First-principles data

With r²SCAN ΔSCF on r²SCAN+rVV10 geometries, we obtain for a C atom (in a molecule with no bond to the surface; bonded to 2 H, O and C; one of 3 alike) of intact adsorbed (3-aminopropyl)triethoxysilane on α-cristobalite SiO2(101) with 4.9 single silanols per nm² (coverage 0.61 per nm²) (remark: not checked against measurements) a core-level C 1s binding-energy shift (relative to C bonded to 2 H, O and C in gaseous APTES) of 0.47 eV, an initial-state part of the C 1s shift (relative to C bonded to 2 H, O and C in gaseous APTES) of 0.83 eV and a final-state (screening) part of the C 1s shift (relative to C bonded to 2 H, O and C in gaseous APTES) of -0.36 eV.